First-principles data

crystal  symmetry  case  theory  unit-cell parameter a [Å]  unit-cell parameter c [Å]  density [g/cm^3]  average distance from each atom to its closest neighbor [Å]  min. O–1NN distance [Å]  first-shell O bond distance (max.) [Å]  measured
rhombohedral YOF  R-3m  5 GPa  DFT (PBEsol)  3.725  18.51  5.551  2.268  2.219  2.233  YOF (rhombohedral, R-3m) at ambient pressure: a = 3.797, c = 18.89 Å (hexagonal axes, stoichiometric), density 5.23 g/cm³ (powder, X-ray density, X-ray diffraction)